Simulation summary

monoclinic B4HfN4Zr7 (Cm, #8) | r2SCAN meta-GGA | mean distance between the Zr site and its first-shell neighbors: 2.336 Å